We ran binary-encounter-Bethe (BEB) theory on G0W0 levels//ωB97X-D3(BJ) on gaseous Zr(NMe2)(OH)2 (name: (dimethylamido)dihydroxozirconium) (remark: not checked against measurements) and found that its 8 eV total electron ionisation (EI) cross-section is 0.527 Å², its 10 eV total electron ionisation (EI) cross-section is 1.25 Å², its 12 eV total electron ionisation (EI) cross-section is 2.11 Å², its 15 eV total electron ionisation (EI) cross-section is 4.17 Å², its 20 eV total electron ionisation (EI) cross-section is 8.04 Å² and its 30 eV total electron ionisation (EI) cross-section is 13.3 Å².
When gaseous BaO (name: barium monoxide) is calculated with binary-encounter-Bethe (BEB) theory on G0W0 levels//ωB97X-D3(BJ) (remark: not checked against measurements; too low, as an outer core shell is left out), the 8 eV total electron ionisation (EI) cross-section is 1.76 Å², the 10 eV total electron ionisation (EI) cross-section is 3.42 Å², the 12 eV total electron ionisation (EI) cross-section is 4.76 Å², the 15 eV total electron ionisation (EI) cross-section is 6.28 Å², the 20 eV total electron ionisation (EI) cross-section is 7.92 Å² and the 30 eV total electron ionisation (EI) cross-section is 9.58 Å².
When gaseous GaMe(OMe) (name: methoxo(methyl)gallium) is calculated with binary-encounter-Bethe (BEB) theory on G0W0 levels//ωB97X-D3(BJ) (remark: not checked against measurements), the 8 eV total electron ionisation (EI) cross-section is 0.0332 Å², the 10 eV total electron ionisation (EI) cross-section is 0.279 Å², the 12 eV total electron ionisation (EI) cross-section is 0.801 Å², the 15 eV total electron ionisation (EI) cross-section is 1.89 Å², the 20 eV total electron ionisation (EI) cross-section is 4.40 Å² and the 30 eV total electron ionisation (EI) cross-section is 7.87 Å².
We ran binary-encounter-Bethe (BEB) theory on G0W0 levels//ωB97X-D3(BJ) on gaseous NbOCl (name: chlorooxoniobium) (remark: not checked against measurements) and found that its 8 eV total electron ionisation (EI) cross-section is 0.00199 Å², its 10 eV total electron ionisation (EI) cross-section is 0.393 Å², its 12 eV total electron ionisation (EI) cross-section is 0.873 Å², its 15 eV total electron ionisation (EI) cross-section is 2.53 Å², its 20 eV total electron ionisation (EI) cross-section is 5.00 Å² and its 30 eV total electron ionisation (EI) cross-section is 7.96 Å².
We ran binary-encounter-Bethe (BEB) theory on Hartree-Fock orbitals with an ωB97M-V threshold on gaseous MoCp(CO)2 (name: dicarbonyl(cyclopentadienyl)molybdenum) (remark: not checked against measurements; its ionization threshold is unsure) and found that its 8 eV total electron ionisation (EI) cross-section is 0.134 Å² and its 10 eV total electron ionisation (EI) cross-section is 0.968 Å².
When gaseous RuO (name: ruthenium monoxide) is calculated with binary-encounter-Bethe (BEB) theory on G0W0 levels//ωB97X-D3(BJ) (remark: not checked against measurements), the 8 eV total electron ionisation (EI) cross-section is 0.0105 Å², the 10 eV total electron ionisation (EI) cross-section is 0.394 Å², the 12 eV total electron ionisation (EI) cross-section is 1.06 Å², the 15 eV total electron ionisation (EI) cross-section is 2.32 Å², the 20 eV total electron ionisation (EI) cross-section is 4.11 Å² and the 30 eV total electron ionisation (EI) cross-section is 6.26 Å².
When gaseous Nb(NtBu) (name: (tert-butylimido)niobium) is calculated with binary-encounter-Bethe (BEB) theory on G0W0 levels//ωB97X-D3(BJ) (remark: not checked against measurements), the 8 eV total electron ionisation (EI) cross-section is 0.865 Å², the 10 eV total electron ionisation (EI) cross-section is 2.27 Å², the 12 eV total electron ionisation (EI) cross-section is 3.77 Å², the 15 eV total electron ionisation (EI) cross-section is 6.60 Å², the 20 eV total electron ionisation (EI) cross-section is 11.4 Å² and the 30 eV total electron ionisation (EI) cross-section is 17.4 Å².
When gaseous Ir(CO)3 (name: tricarbonyliridium) is calculated with binary-encounter-Bethe (BEB) theory on G0W0 levels//ωB97X-D3(BJ) (remark: not checked against measurements), the 8 eV total electron ionisation (EI) cross-section is 0.0201 Å², the 10 eV total electron ionisation (EI) cross-section is 0.499 Å², the 12 eV total electron ionisation (EI) cross-section is 1.50 Å², the 15 eV total electron ionisation (EI) cross-section is 2.91 Å², the 20 eV total electron ionisation (EI) cross-section is 5.71 Å² and the 30 eV total electron ionisation (EI) cross-section is 10.4 Å².